r²SCAN run on RhPt6Cu in C2/m finished: volume = 14.7 Å³/atom
r²SCAN run on B11 TiAu in P4/nmm finished: interband ε2 (3 eV) = 18, interband ε2 (5 eV) = 12
HSE run on RhBi in Pnma finished: computed band gap = 0.00 eV [measured: RhBi (B8_1, P63/mmc): band gap 0 eV (a metal, no gap)]
r2SCAN+rVV10 run on Sr4GeAs4 in P-43n finished: electron effective mass = 1.10 m_e
r²SCAN run on Y3RhAu in P-1 finished: resistivity times mean free path along worst axis = 30.2 ×10⁻¹⁶ Ω m²
r²SCAN run on HfBe2 in P6/mmm finished: plasma frequency = 5.59 eV, rms Fermi velocity = 5.63 ×10⁵ m/s, resistivity times mean free path = 9.01 ×10⁻¹⁶ Ω m², lowest plasma frequency = 5.18 eV, highest plasma frequency = 6.34 eV, resistivity times mean free path along best axis = 6.99 ×10⁻¹⁶ Ω m²
r²SCAN run on Sr2Mn2Ni15 in R-3m finished: nearest neighbours (Ni–Ni) = 2.39 Å, nearest neighbours (Mn–Mn) = 2.52 Å, nearest neighbours (Sr–Mn) = 3.01 Å
r²SCAN run on WNi2Rh in Pmmn finished: field gradient Vzz (W) = 7.90 ×10²¹ V/m², field gradient's asymmetry (W) = 0.70, field gradient Vzz (Ni) = 1.27 ×10²¹ V/m², field gradient's asymmetry (Ni) = 0.28, quadrupole coupling size (Ni) = 4.97 MHz, highest NQR line (Ni) = 2.52 MHz